{"compound": "the reaction SiHCl3* → SiHCl2* + Cl* on Si-terminated NiSi2(111) precovered with 7.8 CO per nm²", "system": "1.15 nm² cell", "method": "rev-vdW-DF2", "remark": "the layer has a lower arrangement that the search missed; the surface itself rearranges; counts from the reactant's rearranged layer; the top may be too high, as its layer is in a higher form than the reactant's; the layer is metastable; the barrier may be too low, as DFT didn't follow the whole path", "Si-Cl bond length in the transition state (breaking bond) [Å]": 2.75, "abs(ν_imag) at the TS, rigid slab [1/cm]": 173, "Bader charge on the adsorbate in the transition state (net) [e]": -0.55, "ZPE correction to the forward barrier [eV]": -0.07}